Calculated properties

HfPd3 (P63/mmc) | r2SCAN meta-GGA | compression modulus: 194 GPa
KWO₃ (Pm-3m) | r²SCAN+rVV10 | compression modulus: 231 GPa
YCl₂ (P6₃/mmc) | r²SCAN+D4 | compression modulus: 24 GPa
TiNi₅Pt₅ZnAl₈ (I-4m2) | DFT (PBEsol) | compression modulus: 188 GPa
CaThN₂ (R-3m) | r2SCAN meta-GGA | compression modulus: 129 GPa
Mg₂GaPN₄ (Pmn2₁) | r²SCAN+rVV10 | compression modulus: 173 GPa
MgSnO₃ (P-31c) | r2SCAN meta-GGA | compression modulus: 144 GPa
Pt2GaGe (P21/c) | r2SCAN meta-GGA | compression modulus: 159 GPa
TiW₂N₃ (R32) | r2SCAN meta-GGA | compression modulus: 376 GPa
Pd₂CuAg (P4/mmm) | r2SCAN meta-GGA | compression modulus: 154 GPa
Y₄SbTe₄ (I4/m) | DFT (PBEsol) | compression modulus: 47 GPa
cubic Gd₂O₃ | r2SCAN meta-GGA | compression modulus: 142 GPa; vs measured: bulk modulus = 188 GPa (cubic C-type, pressure derivative fixed at 4)
LiB32P32 (P-43m) | r²SCAN+rVV10 | compression modulus: 170 GPa
SmRu₂Si₂ (I4/mmm) | r2SCAN meta-GGA | compression modulus: 151 GPa
Gd₂Hf₃ (Cmcm) | r2SCAN meta-GGA | compression modulus: 60 GPa
γ-Mg₂SiO₄ | r²SCAN+rVV10 | compression modulus: 195 GPa; vs measured: bulk modulus = 184 GPa (γ (spinel))
Cs₃K₃Ba₄Ta₂O₁₂ (F222) | r²SCAN+rVV10 | compression modulus: 70 GPa
Ba₃MgAu₅ (Pmmn) | r2SCAN meta-GGA | compression modulus: 44 GPa
Sc₂In₂C (P-3m1) | r²SCAN+rVV10 | compression modulus: 85 GPa
V8O15 (P-1) | r2SCAN meta-GGA | compression modulus: 204 GPa
Sc₂Hf₈Sn₂N₉ (P4/mmm) | r2SCAN meta-GGA | compression modulus: 188 GPa
YPtAs (P63/mmc) | r2SCAN meta-GGA | compression modulus: 122 GPa
Ag₆Mn₅FeF₃₆ (P-1) | r²SCAN+U | compression modulus: 31 GPa
Li₂PdSn (F-43m) | r2SCAN meta-GGA | compression modulus: 72 GPa